DFT (LDA) run on Ga₁₅Ge₂As₁₀Sb₃ (P1, No. 1), far configuration (remark: doubtful) finished: interaction energy of the pair (negative for attraction) = 0.051 eV
DFT (r2SCAN) run on WMoHO₅ (Cm, No. 8), near configuration (remark: doubtful: it includes the strain energy of another functional's geometry) finished: interaction energy of the pair (negative for attraction) = 0.139 eV
CHGNet 0.3.0 (machine-learned potential) run on NbTaY₂O₇N (P1, No. 1), far configuration finished: interaction energy of the pair (negative for attraction) = 0.200 eV
r²SCAN+D3(BJ) run on Si₆ON₇ (P1, No. 1), near configuration (remark: doubtful: it includes the strain energy of another functional's geometry) finished: interaction energy of the pair (negative for attraction) = -1.548 eV
PW91 run on Sc₂Y₂Si₂O₉F (P1, No. 1), near configuration (remark: doubtful: it includes the strain energy of another functional's geometry) finished: interaction energy of the pair (negative for attraction) = -2.017 eV
MACE-MPA-0 (machine-learned potential) run on Sn₇GaGe₈ (Cm, No. 8), near configuration finished: interaction energy of the pair (negative for attraction) = 0.062 eV
CHGNet 0.3.0 (machine-learned potential) run on Y6Sc6In3Si2N13 (Cm), close pair finished: interaction energy of the pair (negative for attraction) = -1.831 eV
DFT-PBE run on Si₆BiGe₅ (P1, No. 1), intermediate defect pair (remark: doubtful: it includes the strain energy of another functional's geometry) finished: interaction energy of the pair (negative for attraction) = -0.184 eV
DFT (LDA) run on Si7Sb (R-3m), far pair finished: interaction energy of the pair (negative for attraction) = 0.123 eV
r²SCAN+SOC run on Zn₄Cd₄Mg₂TeS₉ (R3m, No. 160), intermediate defect pair (remark: doubtful: it includes the strain energy of another functional's geometry) finished: interaction energy of the pair (negative for attraction) = -1.034 eV
PET-OMat-S (machine-learned potential) run on Ag₅ZnSb₂ (Cm, No. 8), near configuration finished: interaction energy of the pair (negative for attraction) = -0.037 eV
MACE-MPA-0+D3(BJ) (machine-learned potential) run on Sn9Se16Cl2 (C2/m), middle pair finished: interaction energy of the pair (negative for attraction) = 0.064 eV